Formula; Symmetry; Case; Method; Remark; Highest phonon wavenumber at q = 0 (without LO–TO splitting) [cm^-1]
Nb₂AlC; R3̄m; (0001)-plane biaxial strain: -1.5%; HSE06; without LO-TO splitting; 693
GaAl₂P₃; C222₁; -; r2SCAN; without LO-TO splitting; 456
ordered CdS₀.₆Se₀.₄; I4̄m2; uniaxial [001] strain of +1%; r2SCAN; without LO-TO splitting; 282
Li₂CrOCl₅; Cm; -; HSE06; without LO-TO splitting; 1107
MoPt2; Immm; +1.6% biaxial strain in the (100) plane, other dimensions held; MEAM (force field); without LO-TO splitting; 169
ordered RbBr₀.₅I₀.₅; R3̄m; -; HSE06; without LO-TO splitting; 85
Ca₂Au; Cmce; -; PET-OMat-S (machine-learned potential); without LO-TO splitting; 166
ordered Ga₀.₈Al₀.₂P₀.₈Sb₀.₂; Imm2; (001)-plane biaxial strain: -1%; GFN1-xTB (tight binding); without LO-TO splitting; 426
HfTi₂V₆Mn₃; Immm; (001)-plane biaxial strain: -3.6%; PBEsol; without LO-TO splitting; 328
Sr₃Ga₂O₆; I4/mmm; -; HSE06; without LO-TO splitting; 660
CaCrBr₅Cl; P1; -; r²SCAN+rVV10; without LO-TO splitting; 320
Cs₂MgI₃Cl; Immm; -; r2SCAN; without LO-TO splitting; 192
ordered Hf₀.₇₅Ti₀.₂₅Ir; Imm2; (100)-plane biaxial strain: -1.5%; HSE06; without LO-TO splitting; 254
NiCuTe; F-43m; -3% biaxial strain in the (001) plane; r2SCAN; without LO-TO splitting; 227
cubic perovskite BaNbO3; Pm-3m; -; PBEsol; without LO-TO splitting; 536
Ba₂TaO₄; I4/mmm; -; SevenNet-0 (machine-learned potential); without LO-TO splitting; 452